Simulation summary

1. (103) As₄BeCdSi₂ surface (I4̄): r2SCAN (remark: may be polar) surface formation energy 0.8 J/m2
2. B₄Mn₃Mo (Pmm2): Meep, on r2SCAN extinction ratio of the wire grid at 365 nm 30.2 dB, 365 nm transmittance as a wire-grid polarizer 65 %
3. chalcopyrite AgAlSe2 (I-42d): r2SCAN, harmonic min. optical phonon freq. at Γ (DFT-r2SCAN, neg. if imag.) 28 cm⁻¹, highest q = 0 phonon frequency from the analytic part of the r2SCAN dynamical matrix 360 cm⁻¹, softest cell-doubling zone-boundary phonon in r2SCAN (imaginary frequencies given as negative) 27 cm⁻¹, largest imaginary phonon frequency (r2SCAN, given as negative, 0 if none) 0 cm⁻¹, r²SCAN maximum phonon frequency ω_max 389 cm⁻¹, average phonon frequency ⟨ω⟩ calculated with r2SCAN 170 cm⁻¹
4. BeHg₃Te₄ (I4̄2m): r2SCAN ΔEf -0.2 eV/atom
5. CuSe₃Th₄ (I4/mmm): r2SCAN+rVV10 phonon mean free path at 50% cumulative lattice thermal conductivity at 300 K (BTE, r2SCAN) 94.2 nm, r2SCAN BTE 4ph share of heat-carrying phonon scattering at T = 300 K 18.0 %
6. ordered Mg₀.₅Cd₀.₅Te (P4̄m2): HSEsol (remark: without LO-TO splitting) top zone-centre optical mode 260 cm⁻¹
7. O₇V₃Zn (Pnma): r2SCAN modulus of rigidity (G) 38 GPa, modulus of elasticity in tension 98 GPa
8. V5GeB2 (I4/mcm): r2SCAN, with independent particles k_film(365 nm) 2.69, optical constant n of the film at a wavelength of 365 nm 3.06